CuGa2PN4 (Pmn21) by DFT (r2SCAN) -> magnetic moment per atom 0.00 μB per atom
Ba4Bi2Se (I-42d) by DFT (r2SCAN) -> magnetic moment per atom 0.00 μB per atom
Sc3Zr3Ni2 (Amm2) by DFT (r2SCAN) (remark: the magnetic order is undecided) -> magnetic moment per atom 0.00 μB per atom
Sr7NdAl4Ta4O24 (P-43m) by DFT (r2SCAN) (remark: 4f moments left out) -> magnetic moment per atom 0.00 μB per atom
Th3Be2GaSi4 (P-3m1) by DFT (r2SCAN) -> magnetic moment per atom 0.00 μB per atom
K3HgInS4 (P212121) by DFT (r2SCAN) -> magnetic moment per atom 0.00 μB per atom
LiMg2AgAs2 (I-42d) by r2SCAN+rVV10 -> magnetic moment per atom 0.00 μB per atom
SrZnSe2 (Pnma) by DFT (r2SCAN) -> magnetic moment per atom 0.00 μB per atom
Be5CN2 (P63mc) by DFT (r2SCAN) -> magnetic moment per atom 0.00 μB per atom
W9PoO30 (P1) by r2SCAN+U -> magnetic moment per atom 0.00 μB per atom
Sn3O2F2 (Pbcn) by r2SCAN+rVV10 -> magnetic moment per atom 0.00 μB per atom
Ho3TaO7 (P1) by DFT (r2SCAN) (remark: 4f moments left out) -> magnetic moment per atom 0.00 μB per atom
Sc2AuN (R-3m) by DFT (r2SCAN) (remark: the magnetic order is undecided) -> magnetic moment per atom 0.08 μB per atom
Ba8BiV15O40(SeO3)8 (Pm) by DFT (r2SCAN) -> magnetic moment per atom 0.00 μB per atom
LaBO3 (R-3c) by r2SCAN+rVV10 -> magnetic moment per atom 0.00 μB per atom
Cr2ZrTe4 (P21/m) by r2SCAN+rVV10 -> magnetic moment per atom 0.00 μB per atom
Bi6TeO12 (R-3) by r2SCAN+rVV10 -> magnetic moment per atom 0.00 μB per atom
Sc3B5O12 (Pmna) by DFT (r2SCAN) -> magnetic moment per atom 0.00 μB per atom
Y3AsSe3 (I4132) by DFT (r2SCAN) -> magnetic moment per atom 0.00 μB per atom
wurtzite MnO by DFT (r2SCAN) -> magnetic moment per atom 0.00 μB per atom
Cs2C14Te3 (P-1) by r2SCAN+rVV10 -> magnetic moment per atom 0.00 μB per atom
Ti4Zn2O (Fd-3m) by DFT (r2SCAN) -> magnetic moment per atom 0.00 μB per atom
Cd5(SH)2S3BrCl (Cmc21) by HSE06+D3 -> magnetic moment per atom 0.00 μB per atom
Na2SnO3 (C2/c) by DFT (r2SCAN) -> magnetic moment per atom 0.00 μB per atom
V3NiO (Cmcm) by DFT (r2SCAN) -> magnetic moment per atom 0.00 μB per atom
PbBiAl2O5F (P4/m) by DFT (r2SCAN) -> magnetic moment per atom 0.00 μB per atom
Ga3Al5Ge6SiAs9 (Cm) by DFT (r2SCAN) -> magnetic moment per atom 0.00 μB per atom
CsTa3Se3 (P63/m) by DFT (r2SCAN) -> magnetic moment per atom 0.00 μB per atom
Be24C9N4 (P-3m1) by DFT (r2SCAN) -> magnetic moment per atom 0.00 μB per atom
AgCd3Pd(PO4)3 (C2/c) by r2SCAN+rVV10 -> magnetic moment per atom 0.00 μB per atom
K7Cu6Au22 (C2/m) by DFT (r2SCAN) -> magnetic moment per atom 0.00 μB per atom
BaIrF6 (R-3) by DFT (r2SCAN) (remark: the magnetic order is undecided) -> magnetic moment per atom 0.12 μB per atom